With DD-PBE0, we obtain for O_i in amorphous InGaZnO₄ generated with a cooling rate of 3 K/ps (at a site where it rests at charge 0 as a peroxide ion, with O bonded to Ga at 1.89 Å, Zn at 2.01 Å, Ga at 2.27 Å, and O bonded to Ga at 1.96 Å, Zn at 2.26 Å) (remark: a learned potential made the glass; not checked against measurements, and a related check on crystals missed; a single hole may be bound too weakly; one site in one model) a (0/1−) acceptor level below the conduction band of 1.45 eV, a (1−/2−) double acceptor level below the conduction band of 1.35 eV, a (0/1−) acceptor level above the valence band of 2.07 eV and a (1−/2−) double acceptor level above the valence band of 2.18 eV.